First-principles data

- o-hafnium dioxide (Pca21, no. 29), titanium-on-hafnium substitution adjacent to a fluorine-on-oxygen substitution, charge -1, spin 1, on the O site with 3 Hf at a mean 2.10 Å, about C1 symmetry, nucleus: O with 3 Hf at 2.10 to 2.16 Å and 1 Ti at 2.19 Å, 2.19 Å from the atom with the most spin: PBEsol on HSE06 geometries (remark: the electron may be partly the host's own) isotropic part of the ¹⁷O hyperfine tensor 1.74 MHz, axial component of the ¹⁷O hyperfine tensor, (A∥ − A_iso)/2 -1.38 MHz, Voronoi spin population of the atom 0.043 electrons
- GaN(10-10), with one OH on each top Ga and one H on each top N, band of the torsion of OH bonded to Ga (5 modes per cell), 1.0 nm² cell: r2SCAN+rVV10 (remark: not checked against measurements) surface-normal component of the infrared intensity per cell 4.5 km/mol